First-principles data

Crystal, Space group, System, Theory, Remark, Result
alpha-SnO, P4/nmm, "In on Sn's site next to N on O's site, charge -1, Cs symmetry, local vibrational mode: the 2nd highest of 2, mainly a stretch of Sn-N", r2SCAN, "its lab check passed, but had no case like this; may lie within the host's longitudinal optical band", Δω_harm (¹⁴N → ¹⁵N at the defect N) -11.9 cm-1
magnesium monoxide (MgO), Fm-3m, "Ti-on-Mg substitution complexed with H at an interstitial site, charge 0, C3v symmetry, local vibrational mode: the 2nd highest of 2, 2-fold degenerate", r2SCAN, -, "deuterium isotopic shift Δν in the harmonic approximation (D substituted for the defect H) -432.9 cm-1; ν(H)/ν(D) (harmonic, H → D at the defect) 1.386"
hafnium(IV) silicate (HfSiO₄), I4₁/amd, "La-on-Hf substitution complexed with H at an interstitial site, charge 0, C1 symmetry, local vibrational mode: the 3rd highest of 4, in a phonon gap", r2SCAN, "its lab check passed, but had no case like this", "deuterium isotopic shift Δν in the harmonic approximation (D substituted for the defect H) -18.3 cm-1; ν(H)/ν(D) (harmonic, H → D at the defect) 1.024; ¹⁶O → ¹⁸O isotope shift of the harmonic frequency for an O atom 0.99 Å from the defect H atom -12.8 cm-1"
4H-carborundum, P6₃mc, "Mg-on-Si substitution complexed with a vanadium-on-Si substitution, 4H polytype, charge 0, Cs symmetry, local vibrational mode: the 3rd highest of 3, mostly of atoms other than the defect's Mg, in a phonon gap", r2SCAN, "its lab check passed, but had no case like this; a nearby empty level may soften the modes too much", change in harmonic vibrational wavenumber when magnesium-26 replaces magnesium-24 in the defect center -0.7 cm-1
hafnium(IV) oxide (HfO₂), Pca2₁, "C-on-O substitution complexed with a Mg-on-Hf substitution, charge +2, at a 3-fold site of O, C1 symmetry, local vibrational mode: the highest of 3, mainly a stretch of O-C", r2SCAN, "its lab check passed, but had no case like this", Δω_harm (¹²C→¹³C at defect C) -31.3 cm-1; ¹⁶O → ¹⁸O isotope shift of the harmonic frequency for an O atom 1.30 Å from the defect C atom -23.5 cm-1
zinc-blende boron nitride, -, "S-on-N substitution complexed with H at an interstitial site, charge 0, C3v symmetry, local vibrational mode: the highest of 2, mainly a stretch of B-H", r2SCAN, -, "deuterium isotopic shift Δν in the harmonic approximation (D substituted for the defect H) -803.2 cm-1; ν(H)/ν(D) (harmonic, H → D at the defect) 1.379; isotopic shift of the harmonic frequency on replacing ¹¹B with ¹⁰B at one site 1.14 Å from the H atom of the defect 5.7 cm-1"
diamond-cubic germanium, Fd-3m, "Sb on a lattice site complexed with O at an interstitial site, at the measured lattice, charge +1, C1 symmetry, local vibrational mode: the 2nd highest of 2", r2SCAN, -, ν_harm(¹⁸O) − ν_harm(¹⁶O) for isotopic substitution of the defect O -14.0 cm-1
wurtzite gallium mononitride, -, "B-on-Ga substitution complexed with a N interstitial, charge +3, Cs symmetry, local vibrational mode: the 12th highest of 13, in a phonon gap", r2SCAN, "its lab check passed, but had no case like this", Δω_harm (¹⁴N → ¹⁵N at the defect N) -1.7 cm-1; isotopic shift Δν in the harmonic approximation (¹⁰B relative to ¹¹B at the B atom of the defect) 1.5 cm-1
zinc-blende gallium monoarsenide, -, "B-on-Ga substitution complexed with a Mg-on-Ga substitution, charge -1, Cs symmetry, local vibrational mode: the highest of 6", r2SCAN, -, isotopic shift Δν in the harmonic approximation (¹⁰B relative to ¹¹B at the B atom of the defect) 24.0 cm-1
zinc-blende boron monoarsenide, -, "H at an interstitial site, charge +1, Cs symmetry, local vibrational mode: the 3rd highest of 3, in a phonon gap", r2SCAN, "its lab check passed, but had no case like this; less sure, as it changed much with one k-point", "deuterium isotopic shift Δν in the harmonic approximation (D substituted for the defect H) -30.1 cm-1; ν(H)/ν(D) (harmonic, H → D at the defect) 1.089; isotopic shift of the harmonic frequency on replacing ¹¹B with ¹⁰B at one site 1.26 Å from the H atom of the defect 8.8 cm-1"
wurtzite aluminium nitride, P6₃mc, "Y-on-Al substitution complexed with a N interstitial, charge -1, Cs symmetry, local vibrational mode: the highest of 2", r2SCAN, -, "Δω_harm (¹⁴N → ¹⁵N at the defect N) -16.4 cm-1; Δω_harm (¹⁴N → ¹⁵N, one N at 1.49 Å from the defect N) -16.3 cm-1"
2H-tungsten(IV) sulfide, -, "Mo-on-W substitution complexed with H at an interstitial site, 2H polytype, at the measured lattice, charge 0, Cs symmetry, local vibrational mode: the 2nd highest of 4, a bend or wag of H across its bond to S", r2SCAN, -, "deuterium isotopic shift Δν in the harmonic approximation (D substituted for the defect H) -186.9 cm-1; ν(H)/ν(D) (harmonic, H → D at the defect) 1.379; harmonic isotope shift for ³²S → ³⁴S at an S atom 1.40 Å from the defect's H -0.7 cm-1"
C-type yttrium sesquioxide, -, "N-on-O substitution complexed with H at an interstitial site, charge 0, C1 symmetry, local vibrational mode: the 3rd highest of 3, a bend or wag of H across its bond to N", r2SCAN, -, Δω_harm (¹⁴N → ¹⁵N at the defect N) -1.0 cm-1
CuAu-I ordered In₀.₅Ga₀.₅As, P-4m2, "Si-on-Ga substitution, In and Ga in alternate (001) planes (the real alloy is mostly random), charge +1, D2d symmetry, local vibrational mode: the highest of 2, 2-fold degenerate", r2SCAN, -, isotopic shift Δν in the harmonic approximation (³⁰Si relative to ²⁸Si at the Si atom of the defect) -9.9 cm-1
A-lanthanum sesquioxide, -, "N-on-O substitution complexed with a Si-on-La substitution, charge 0, at a 4-fold site of O, C1 but nearly Cs symmetry, local vibrational mode: the 2nd highest of 5", r2SCAN, "its lab check passed, but had no case like this", isotopic shift Δν in the harmonic approximation (³⁰Si relative to ²⁸Si at the Si atom of the defect) -12.0 cm-1
gallium(III) antimonide-I, -, "Si-on-Sb substitution complexed with a vacant Sb site, charge 0, C1 symmetry, local vibrational mode: the highest of 3", r2SCAN, -, isotopic shift Δν in the harmonic approximation (³⁰Si relative to ²⁸Si at the Si atom of the defect) -10.0 cm-1